{"formula": "monoclinic hafnium oxide", "case": "Cu_i-S_O associate, charge +2, spin 1/2, on the O site with 3 Hf at a mean 2.08 Å, about C1 symmetry, nucleus: O with 1 Cu at 1.95 Å and 3 Hf at 2.14 to 2.18 Å, 1.95 Å from the atom with the most spin", "xc": "r2SCAN on HSE06 geometries", "¹⁷O C_Q [MHz]": -3.21, "Voronoi spin population of the atom [electrons]": 0.091}
{"formula": "low-cristobalite SiO2 (101) facet terminated by single silanols at 4.9/nm²", "case": "F atom (in C5HCuF6O2; bonded to C; one of 6 alike) of the adsorbed product of the step O-H* + Cu(hfac)2 → O-Cu(hfac)* + Hhfac, 0.61 nm⁻² coverage", "xc": "HSE06 ΔSCF on r2SCAN+rVV10 geometries", "remark": "its lab check passed, but had no case like this; the product may have lower forms", "F 1s binding energy (referenced to the vacuum level of the adsorbate-free surface, calibrated to one measured line) [eV]": 694.33}
{"formula": "O2 adsorbed on the (0001) face of ruthenium after preadsorption of 1.9 C5H4CH3 groups per nm²", "case": "supercell area of 1.59 nm²", "xc": "rev-vdW-DF2", "remark": "this method missed its lab check on clean surfaces; an adsorbed state may be short-lived", "adsorption energy E_ads (negative = bound) [eV]": -2.21}
{"formula": "gaseous CrI2", "case": "name: chromium diiodide", "xc": "G0W0@ωB97X-D3(BJ)//ωB97X-D3(BJ)", "remark": "not checked against measurements", "electron binding energy of occupied level 1, numbered downward from the highest with degenerate levels taken together [eV]": 9.2, "electron binding energy of occupied level 2, numbered downward from the highest with degenerate levels taken together [eV]": 9.7, "electron binding energy of occupied level 3, numbered downward from the highest with degenerate levels taken together [eV]": 10.0, "electron binding energy of occupied level 4, numbered downward from the highest with degenerate levels taken together [eV]": 10.1, "electron binding energy of occupied level 5, numbered downward from the highest with degenerate levels taken together [eV]": 10.1, "electron binding energy of occupied level 6, numbered downward from the highest with degenerate levels taken together [eV]": 10.4}
{"formula": "carbon", "sg": "Fd-3m", "case": "C_i at the core of the undissociated 60° dislocation, Burgers vector 1/2⟨110⟩, line along ⟨110⟩, glide plane (111), core structure: glide set, with a 5/7 ring and its core atoms paired along the line, one defect per 10.1 Å of line", "xc": "r2SCAN", "defect-induced volume change upon relaxation in the bulk, charge 0 [Å^3]": 10.9}
{"formula": "Ga_Al near the Al2O3/GaN(0001) interface", "case": "interface 1 between GaN (Ga face, (0001)) and amorphous Al2O3, 4.8 Å into the Al2O3, 4 O nearest neighbours", "xc": "r2SCAN", "remark": "one site in one model; the same calculation in HSE06 missed its lab check", "defect effective U parameter centered on charge state -1 [eV]": -0.73}
{"formula": "a-InGaZnO (In:Ga:Zn = 5:1:6)", "case": "O atom (bonded to 2 In and 1 Ga; 1.60 Å from the defect) at interstitial H (charge +1; as a hydroxyl; nearest metals Zn at 2.4 Å, Zn at 2.4 Å, In at 2.6 Å, Ga at 2.7 Å and In at 2.9 Å)", "xc": "HSE06 on r2SCAN geometries", "remark": "such values missed their lab check; a learned potential made the glass", "¹⁷O C_Q [MHz]": 3.13}
{"formula": "aluminum nitride", "sg": "P63mc", "case": "cleavage along a (10-10) plane doped with C at N sites, B4 structure, planar density of carbon atoms 1.62/nm², equivalent to 1 in 4 primitive cells of the plane, zero net cell charge, atomic layers 1.79 Å apart at the cleavage plane, each half ending in Al and N", "xc": "r2SCAN", "unrelaxed cleavage energy at full separation [J m-2]": 5.807}
{"formula": "the aqueous cleavage of the Sn-O bond of Sn(CH3)(OH)2-OSn(OH)2CH3 (a cluster model of a tin-oxo resist) by acetic acid", "case": "3 further explicit waters, etchant at 1 mol/L, a path on which the metal first binds the new group", "xc": "LC-ωPBE-D3(BJ)/SMD//B3LYP-D4", "remark": "this method missed its lab check; the change with temperature is unreliable; rough, as its top isn't a saddle; the metal has fewer neighbors than in many solids, so may react far more easily than its film; the metal may hold too few waters; ωB97M-V's barriers on metals are below measured ones; forms with a further bridge, which can be much lower, were left out", "base-10 logarithm of the per-bond Eyring rate in s⁻¹ at 80 °C and an etchant concentration of 1 mol L⁻¹": 7.7}
{"formula": "Ni(CH2CHCH2)2* → Ni(CH2CHCH2)(CH2CHCH)* + H* on Ni-precovered, Si-terminated NiSi2(111) (15.6 Ni/nm²)", "case": "supercell area of 1.15 nm²", "xc": "RPBE//rev-vdW-DF2", "remark": "an adsorbed state may be short-lived; the barrier may be too low, as DFT didn't follow the whole path", "forward barrier E_a,fwd, referenced to the adsorbed reactant [eV]": 0.59}
{"formula": "IGZO", "sg": "P2/m", "case": "O_i-Al_Ga associate, cation-ordered cell, M = 0 μB at charge +2, M = 1 μB at charge +1", "xc": "HISS", "remark": "this method missed its lab check", "(2+/+) level relative to the valence band maximum [eV]": 0.94, "(2+/+) level's depth below the conduction band minimum [eV]": 3.10}
{"formula": "Ti at the Σ5 (001) twist grain boundary in fcc Ir", "case": "substituting for Ir, 2.71 solute atoms per nm²", "xc": "LAK + Landauer transport", "remark": "the same calculation in r2SCAN missed its lab check on pure metals' clean boundaries; may not be converged", "solute-induced increase in specific grain boundary resistance [fΩ m²]": 0.173, "specific resistance [fΩ m²]": 0.797, "R̄ [%]": 61.3, "Landauer–Büttiker conductance per unit area [×10¹⁵ S/m²]": 0.7700}
{"formula": "platinum", "sg": "Fm-3m", "case": "step edge parallel to [010] between (100) terraces, 11-fold coordinated Pt atom (neighbors within 3.32 Å) on the stepped (301) surface with 5.9 Å wide terraces and unreconstructed single-layer steps", "xc": "PBEsol", "outward displacement from the bulk position normal to the vicinal surface [Å]": 0.09, "average bond length change relative to bulk [%]": -0.1, "centre of the occupied d band (ε_d − E_F) [eV]": -3.18}
{"formula": "rearranged form of amorphous Si3N4 with NH2 and NH", "case": "one impact of a neutral 5 eV Cl atom, incident along the normal, on a line that passes 1.12 Å from N 4.2 Å below the top and 0.41 Å from Si 5.2 Å below the top, slab at 0 K, at the moment of the greatest force on the projectile", "xc": "RPBE on r2SCAN geometries", "remark": "not checked against measurements; one trajectory, not a mean; a learned potential made the glass", "system potential energy measured from that of the unperturbed target and the free projectile [eV]": 3.00}
{"formula": "clean NiAl(110)", "case": "ordered monolayer of the phosphonic acid C8H19O3P (R-PO(OH)2 → RPO3* + H2, R = octyl), coverage 4.33 molecules nm⁻², 1 per surface cell", "xc": "r2SCAN+rVV10 on rev-vdW-DF2 geometries", "remark": "this kind of calculation missed its lab check; such changes were mostly too negative", "work function shift ΔΦ on coating [eV]": -2.19}
{"formula": "amorphous Ga-Zn oxide (Ga:Zn = 5:1)", "case": "O atom (bonded to 3 Ga; 2.62 Å from the defect) at interstitial H (charge +1; as a hydroxyl; nearest metals Ga at 2.3 Å, Ga at 2.5 Å, Zn at 2.6 Å, Ga at 2.6 Å and Zn at 3.1 Å)", "xc": "LAK on r2SCAN geometries", "remark": "such values missed their lab check; a learned potential made the glass", "¹⁷O C_Q [MHz]": 5.99}
{"formula": "amorphous Ga-Zn oxide (Ga:Zn = 1:5)", "case": "Zn atom (bonded to 4 O at 1.92 to 2.13 Å), defect-free, quenched sample 5", "xc": "r2SCAN with semicore states", "remark": "such values missed their lab check; a learned potential made the glass", "zinc-67 quadrupolar coupling C_Q [MHz]": 29.7}
{"formula": "a-In-Zn-O (cation ratio In:Zn = 1:1)", "case": "O atom (bonded to 2 In and 2 Zn; 3.26 Å from the defect) at an O vacancy (charge +2; the missing O was bonded to 2 In and 2 Zn; nearest metals Zn at 2.1 Å, Zn at 2.2 Å, In at 2.3 Å, In at 2.8 Å and In at 3.3 Å)", "xc": "LAK on r2SCAN geometries", "remark": "such values missed their lab check; a learned potential made the glass", "¹⁷O C_Q [MHz]": -2.58}
{"formula": "Ca-doped polar orthorhombic HfO2 (Pca2₁) with Ca on 6.25% of cation sites and charge-compensating vacancies on 3.12% of O sites", "case": "film orientation (111), biaxial strain -2%, one Hf30Ca2O62 SQS, switching path: uniform, via tetragonal", "xc": "HSE06 on r2SCAN+rVV10 geometries", "remark": "the tetragonal structure is distorted", "calculated bandgap energy (at the transition state) [eV]": 5.12}
{"formula": "H12Si108 model of a-Si:H with 10% H", "case": "reaction Si-Si + H2S → Si-SH + H-Si of one molecule with one Si-Si bond, for one 2.36 Å bond taken as typical, between an attacked Si with 4 Si nearest neighbours and a leaving Si with 4, at 88°, 102° and 111° to the bond", "xc": "transition-state theory on r2SCAN+rVV10", "remark": "not checked against measurements; a learned potential made the glass; other bonds change too; includes the molecule's move from another atom, where it may react more easily; no tunnelling or back reaction", "log10(A/s⁻¹) at 25 °C (ZPE term included in A)": 15.0, "intrinsic rate constant at 400 °C with the molecule in place at the bond (log10 of the value in s⁻¹)": 10.8, "log10(A/s⁻¹) at 400 °C (ZPE term included in A)": 14.1, "intrinsic rate constant at 900 °C with the molecule in place at the bond (log10 of the value in s⁻¹)": 12.0, "log10(A/s⁻¹) at 900 °C (ZPE term included in A)": 13.9}
{"formula": "rearranged form of amorphous Al2O3 with F, then modified (O replaced by 2 F: 0.9 per nm²)", "case": "recoil ejection of AlF2 from the surface, center-of-mass impulse on AlF2 along the outward normal, with its Al atom 1.32 Å below the highest atom and 2 Al-O bonds to the substrate, cell area 1.11 nm², T = 0 K", "xc": "r2SCAN", "remark": "not checked against measurements; a learned potential made the glass", "neutral AlF2 removal energy at frozen geometry [eV]": 7.73}
{"formula": "tetragonal perovskite barium titanate", "case": "Pd_i, best-case growth conditions for incorporation, μ_Pd = 0 eV with the elemental standard state as zero", "xc": "r2SCAN with HSE06 band edges", "remark": "the perfect host is probably unstable at 0 K; a lower state may be missing; not checked against measurements", "formation energy in the +3 charge state with the Fermi level at the valence band maximum [eV]": -0.77, "formation energy in the +2 charge state with the Fermi level at the valence band maximum [eV]": -0.35, "defect formation energy at mid-gap [eV]": 2.95}
{"formula": "Zn-doped BAs (F-43m, 5.7×10²⁰ cm⁻³, 1.56% of B sites substituted)", "case": "neutral dopants in a periodic supercell, undoped r2SCAN lattice parameters, without SOC", "xc": "TASK on r2SCAN geometries", "remark": "not checked against measurements", "penetration of the Fermi level into the valence band [eV]": 0.264, "Fermi level position below the conduction band minimum [eV]": 1.717}
{"formula": "N vacancy near the Si3N4/Al0.25Ga0.75N interface, polar faces of Al0.25Ga0.75N", "case": "5.0 Å into a-Si3N4 from interface 1, where Si3N4 meets the metal-polar (0001) face of Al0.25Ga0.75N, site with 3 bonds to Si", "xc": "HSE06", "remark": "one site in one model", "net magnetic moment (spin only) in charge state +1 [μ_B]": 0.00, "shortest Si-Si distance across the vacancy in charge state +1 [Å]": 2.26}
{"formula": "otherwise unpassivated Ge(001)-(2×1)", "case": "reaction Cl* + H* → HCl(g) (recombinative desorption) at facing atoms of two dimer rows (Ge-Cl and Ge-H), 2.56 nm² supercell", "xc": "transition-state theory on rev-vdW-DF2//r2SCAN+rVV10", "remark": "r2SCAN+rVV10 missed its lab check on barriers; the products lie above the transition state", "log10 of the rate coefficient for crossing the barrier, in s⁻¹, at 300 °C": 4.2, "log10 of the rate coefficient for crossing the barrier, in s⁻¹, at 400 °C": 5.6, "log10 of the rate coefficient for crossing the barrier, in s⁻¹, at 500 °C": 6.6}
{"formula": "a-Ga-Zn-O (cation ratio Ga:Zn = 2:1)", "case": "O atom (bonded to 2 Ga and 1 Zn; 2.50 Å from the defect) at interstitial H (charge -1; as H on metal; nearest metals Zn at 1.6 Å, Ga at 1.8 Å, Ga at 2.9 Å, Zn at 3.1 Å and Zn at 3.2 Å)", "xc": "r2SCAN", "remark": "not checked against measurements; a learned potential made the glass; usually not the lowest form at this charge; without the cell's charged background, about 0.2 eV higher per unit of positive charge; with the core hole its sign may differ", "initial-state contribution to the O 1s binding energy shift from the average over O atoms in the defect-free film [eV]": -0.50, "O 1s binding energy shift in the initial-state approximation, relative to the same atom without the defect [eV]": -0.13}
{"formula": "amorphous In-Ga oxide (In:Ga = 1:5)", "case": "O atom (of a hydroxyl; neighbours Ga at 1.88 Å (which has 4 O), In at 2.14 Å (6 O); H at 0.973 Å; 0.97 Å from the defect) at interstitial H (charge +1; as a hydroxyl; nearest metals Ga at 2.4 Å, Ga at 2.6 Å, In at 2.7 Å, Ga at 2.9 Å and Ga at 3.6 Å), 1 eV broadening, energy scale calibrated to ZnO's measured peak", "xc": "r2SCAN with a full core hole", "remark": "not checked against measurements; a learned potential made the glass", "absolute height of the 1st of 2 peaks in the oxygen K-edge absorption spectrum [Mb]": 1.80, "X-ray absorption cross-section σ at the 2nd of 2 O K-edge peaks [Mb]": 0.90}
{"formula": "missing O atom near the interface of SiO2 on a relaxed Si0.25Ge0.75(001) substrate", "case": "d = 4.4 Å from interface 2 into a-SiO2, local coordination 2 × Si", "xc": "r2SCAN", "remark": "one site in one model; shallow levels aren't counted", "stable charge state across the Si0.25Ge0.75 band gap [e]": 0.00}
{"formula": "clean monoclinic WO3(001)", "case": "reaction MeOH → OMe* + H* (dissociative adsorption), 1.08 nm² supercell", "xc": "HSE06-D3(BJ)//r2SCAN+rVV10", "remark": "r2SCAN+rVV10 missed its lab check on barriers; the saddle may be that of another motion", "activation barrier from the adsorbed state [eV]": 1.31, "energy of the transition state above the separated reactants [eV]": 0.21, "E_a,rev [eV]": 0.03}
{"formula": "perovskite BaTiO3 with 2 K at Ba sites and 2 Nb at Ti sites among 8 formula units", "case": "single SQS supercell, relaxed to zero stress, Cm symmetry, pseudocubic lattice with a ≤ b ≤ c, monodomain at 0 K, strain clamped", "xc": "r2SCAN+rVV10 with PBEsol's Born charges and ε∞", "remark": "this method missed its lab check; the cell is polar, so this may be a frozen ferroelectric's response", "⟨ε_s⟩": 108, "static dielectric tensor component ε_aa": 144, "static dielectric tensor component ε_bb": 144, "ε_c(0)": 36.6}
{"formula": "monoclinic zirconia", "case": "Ta_Zr-Ca_Zr associate, charge -1, atom: Ta with 7 O at 1.86 to 2.26 Å, part of the defect", "xc": "PBEsol ΔSCF on r2SCAN geometries", "remark": "such values missed their lab check, which had only other elements; the frozen core may make Ta's shifts 10 to 20% too large", "Ta 4f XPS chemical shift vs. Ta on the Zr site (q = +1) [eV]": -0.45}
{"formula": "calcium fluoride", "sg": "Fm-3m", "case": "O_F-Na_Ca associate, charge +2, atom: Na with 5 F at 2.12 to 2.56 Å and 1 O at 2.27 Å, part of the defect", "xc": "PBEsol ΔSCF on r2SCAN geometries", "remark": "such values missed their lab check, which had only other elements; HSE06 may give another structure", "Na 1s XPS chemical shift vs. Na on the Ca site (q = -1) [eV]": 1.49}